amorphous HfO2 with 6.7 OH per nm², reaction [C4H9S]* + HfCpCl3 → Cl* + [C4H9S]Hf(C5H5)Cl2 (HfCpCl3 = trichloro(cyclopentadienyl)hafnium) at a full inhibitor layer of butanethiol (bound by BuSH + OH* → C4H9S* + H2O; 3.3 per nm²), 1.19 nm² cell, gas at 10 Pa / transition-state theory on ωB97M-V//r2SCAN+rVV10 (remark: not checked against measurements; from a constrained structure, not a true saddle; one patch of a glass that a learned potential made; the constraint may raise the top; the products lie above the transition state; with estimated vibrations) / kB T² d ln k/dT for the reaction from the adsorbed state at 250 °C 1.13 eV / log10 of the forward rate constant from the adsorbed state (s⁻¹) at 250 °C 2.2 / log10 of the reactive sticking coefficient at 250 °C -1.6
bare Mo(110), reaction MoO2Cl2 → MoO2Cl2* (between the inhibitors) at a full inhibitor layer of 1-octanethiol (bound by OctSH → C8H17S* + ½ H2; 5.9 per nm²), less one molecule per cell,, 1.54 nm² cell, gas at 10 Pa / transition-state theory on r2SCAN+rVV10 (remark: not checked against measurements; from a constrained structure, not a true saddle; the reference layer relaxed to a lower form; the top may be a constrained point on the way into the layer; with estimated vibrations) / kB T² d ln k/dT for the reaction from the adsorbed state at 400 °C 0.43 eV / log10(ν / s⁻¹) of the reaction out of the adsorbed state at 400 °C 12.2 / log10 of the forward rate constant from the adsorbed state (s⁻¹) at 400 °C 9.0 / log10(k_rev/s⁻¹) at 400 °C -8.0 / log10 of the reactive sticking coefficient at 400 °C -2.5
pristine TiN(100), reaction Ru(EtCp)(NC4H4) → C11H12NRu* + H* (by C-H scission, on the surface's metal atoms; Ru(EtCp)(NC4H4) = (ethylcyclopentadienyl)(pyrrolyl)ruthenium) at a full inhibitor layer of butanethiol (bound by BuSH → C4H9S* + ½ H2; 5.6 per nm²), less one molecule per cell,, 10 Pa gas pressure, 1.78 nm² cell / transition-state theory on rev-vdW-DF2//r2SCAN+rVV10 (remark: not checked against measurements; from a constrained structure, not a true saddle; the reference layer relaxed to a lower form; with estimated vibrations) / kB T² d ln k/dT for the reaction from the adsorbed state at 250 °C 4.45 eV / log10 of the forward rate constant from the adsorbed state (s⁻¹) at 250 °C -29.7 / log10 of the reactive sticking coefficient at 250 °C -44.1
clean (10-10) facet of Ru, reaction Hf(NMe2)4 → C8H23HfN4* + H* (by C-H scission; Hf(NMe2)4 = tetrakis(dimethylamido)hafnium), 0.92 nm² of surface per supercell / optB88-vdW//r2SCAN+rVV10 (remark: not checked against measurements; its electronic state is in doubt; r2SCAN+rVV10's magnetism here may be an artefact) / reaction energy from the separated reactants to the adsorbed products -4.52 eV
clean (100) facet of Cu, reaction [C4H9S]* + MoCl5 → Cl* + [C4H9S]MoCl4 at a full inhibitor layer of butanethiol (bound by BuSH → C4H9S* + ½ H2; 5.9 per nm²), less one molecule per cell,, 10 Pa gas pressure, 1.01 nm² cell / transition-state theory on r2SCAN+rVV10 (remark: not checked against measurements; from a constrained structure, not a true saddle; the adsorbed precursor is ionized, so this holds only at about one per cell; the reference layer relaxed to a lower form; the top may be a constrained point on the way into the layer; with estimated vibrations) / log10(r_net / s⁻¹) per site at 250 °C, competing reactions neglected -4.4 / log10(r_net / s⁻¹) per site at 400 °C, competing reactions neglected 0.8 / log10(r_net / s⁻¹) per site at 550 °C, competing reactions neglected 3.7
amorphous Al2O3 with 7.2 OH per nm², Mo(CO)6 adsorbed on a full inhibitor layer of octylphosphonic acid (bound by OctPO3H2 → OctPO3H2*; 4.5 per nm²), less one molecule per cell,, 1.11 nm² cell / rev-vdW-DF2//r2SCAN+rVV10 (remark: not checked against measurements; one patch of a glass that a learned potential made; the reference layer relaxed to a lower form; the slab has a lower form) / ΔE_ads for the molecularly adsorbed state (negative = stable) -0.51 eV
bare W(110), reaction [C8H17S]* + HfCl4 → Cl* + [C8H17S]HfCl3 at a full inhibitor layer of 1-octanethiol (bound by OctSH → C8H17S* + ½ H2; 6.1 per nm²), 1.48 nm² cell, gas at 10 Pa / transition-state theory on r2SCAN+rVV10 (remark: not checked against measurements; from a constrained structure, not a true saddle; the final products' energy is unknown; the top may be a constrained point on the way into the layer; with estimated vibrations) / log10(r_net / s⁻¹) per site at 150 °C, competing reactions neglected -58.9 / log10(r_net / s⁻¹) per site at 250 °C, competing reactions neglected -47.8 / log10(r_net / s⁻¹) per site at 350 °C, competing reactions neglected -40.3
amorphous MoO3 surface bearing 4.1 OH groups per square nanometer, a model of the native oxide on Mo metal, tricarbonyl(trimethylenemethane)ruthenium adsorbed on a full inhibitor layer of bis(dimethylamino)dimethylsilane (bound by SiMe2(NMe2)2 + H* → SiC4H12N* + C2H7N; 2.0 per nm²), less one molecule per cell,, 1.46 nm² of surface per supercell / transition-state theory on rev-vdW-DF2//r2SCAN+rVV10 (remark: not checked against measurements; one patch of a glass that a learned potential made; the reference layer relaxed to a lower form; with estimated vibrations) / Arrhenius E_des for intact molecular desorption at 250 °C 0.66 eV / log10[k_des,mol (s⁻¹)] at 150 °C 9.7 / log10[k_des,mol (s⁻¹)] at 250 °C 11.2 / log10[k_des,mol (s⁻¹)] at 350 °C 12.2
amorphous Si3N4 with 4.3 × 10¹⁴ F/cm² and 4.3 × 10¹⁴ NH/cm², reaction N-H* + Mo(PhEt)2 → N-Mo(PhEt)(PhEt·H)* (Mo(PhEt)2 = bis(ethylbenzene)molybdenum), 1.16 nm² of surface per supercell / HSE06-D3(BJ)//r2SCAN+rVV10 (remark: r2SCAN+rVV10 missed its lab check on barriers; a lower path may exist; crowded by its periodic images; its edge-sharing tetrahedra may be unusually reactive; one patch of a glass that a learned potential made; the slab has a lower form) / activation barrier from the adsorbed state 2.20 eV
Cu2O(100) (5.6 bridging OH/nm², a model of copper's native oxide) after O-H* + WF6 → O-WF5* + HF, with its product in place, reaction WF5* + H2 → WHF4* + HF, 1.43 nm² of surface per supercell / r2SCAN+rVV10 (remark: not checked against measurements; the path was followed in a higher electronic state) / activation barrier from the adsorbed state 1.56 eV / ETS − E(separated reactants) 1.46 eV / reaction energy from the separated reactants to the adsorbed products 1.13 eV / desorption energy of the gaseous by-product 0.54 eV
amorphous SiO2 with 4.1 OH/nm², reaction C10H23Si* + H2 → C10H24Si + H* at a full inhibitor layer of (dimethylamino)dimethyl(octyl)silane (bound by SiMe2(nOct)(NMe2) + H* → SiC10H23* + C2H7N; 2.8 per nm²), 1.45 nm² of surface per supercell / rev-vdW-DF2//r2SCAN+rVV10 (remark: r2SCAN+rVV10 missed its lab check on layers' densities and losses; crowded by its periodic images; one patch of a glass that a learned potential made; the reference surface relaxed to a lower form; the slab has a lower form) / activation barrier from the adsorbed state 2.36 eV / ETS − E(separated reactants) 2.35 eV
amorphous-like RuO2 layer on Ru(0001) with 3.8 surface OH per nm² (modelling Ru's native oxide), reaction O-H* + Mo(NtBu)2(NMe2)2 → O-Mo(NtBu)(NHtBu)(NMe2)2* (Mo(NtBu)2(NMe2)2 = bis(tert-butylimido)bis(dimethylamido)molybdenum), 1.57 nm² of surface per supercell / RPBE//r2SCAN+rVV10 (remark: not checked against measurements; its electronic state is in doubt; one patch of a glass that a learned potential made) / reaction energy from the separated reactants to the adsorbed products 0.63 eV